Calculated properties

At the r²SCAN level, the antiperovskite Fe3PtN (111) surface (terminated by a half-occupied layer of N over Fe3Pt) shows an electron work function of 5.30 eV. According to r²SCAN, the L12 LaSn3 (111) surface (#221) (terminated by LaSn3 over LaSn3) has an electron work function of 3.61 eV. According to r²SCAN, the (100) facet of BaZn5 intermetallic (#63) (terminated by BaZn over Zn) has an electron work function of 2.64 eV. At the r²SCAN level, the (021) facet of YSn2 intermetallic (#63) (terminated by Sn over Sn and Y) shows an electron work function of 4.35 eV. At the r²SCAN level, the C15 TmIr2 (100) surface (terminated by a half-occupied layer of Tm over 2 Ir) shows an electron work function of 3.96 eV. At the r²SCAN level, the (10-10) facet of Sc6FeAs2 (scandium iron arsenide) (#189) (terminated by Sc over As) shows an electron work function of 3.22 eV. According to r²SCAN, the Sc4CSb2 (103) surface (#139) (terminated by a half-occupied layer of Sc over Sc and Sb) has an electron work function of 3.01 eV. At the r²SCAN level, the L12 ZrRh3 (110) surface (#221) (terminated by ZrRh over 2 Rh) shows an electron work function of 3.83 eV.